Calculated properties

Al₂Te₃ (aluminum telluride) (space group #9), (010) face
functional: r2SCAN+rVV10
ionization energy: 5.27 eV

Ca₇Mg₂N₆ (20-1) surface (space group #12)
functional: r2SCAN+U
ionization energy: 2.56 eV

V2O5 (space group P4/n), (001) surface
functional: r2SCAN
ionization energy: 8.50 eV

CaPbGeO₄ (100) surface (space group #62)
functional: r2SCAN+rVV10
ionization energy: 5.24 eV

GeSiB₅ (010) surface (space group #8)
functional: r2SCAN
ionization energy: 4.88 eV

NiMnAl2O6 (space group P-1), (110) surface
functional: r2SCAN+U
ionization energy: 6.66 eV

In₃BO₆ (101) surface (space group #62)
functional: r2SCAN
ionization energy: 6.94 eV

AgAlSnSe₄ (100) surface (space group #82)
functional: r2SCAN
ionization energy: 6.00 eV

La₂GaN₃ (101) surface (space group #15)
functional: r2SCAN
ionization energy: 3.37 eV

MgTa2N4 (space group Cmcm), (001) surface
functional: r2SCAN
ionization energy: 5.42 eV

La₂AlRhO₆ (11-20) surface (space group #148)
functional: r2SCAN
ionization energy: 5.23 eV

palmierite-type Ba₃Nb₂O₈ (10-11) surface (space group #166)
functional: PBEsol
ionization energy: 4.68 eV

Cs₂HfW₂TeO₁₂ (101) surface (space group #12)
functional: r2SCAN
ionization energy: 5.21 eV

SrSiAs₂ (110) surface (space group #122)
functional: r2SCAN
ionization energy: 4.11 eV

BaVO₃Br (101) surface (space group #62)
functional: r2SCAN
ionization energy: 7.36 eV

Ca₂AuO₂Cl (0001) surface (space group #166)
functional: r2SCAN
ionization energy: 6.69 eV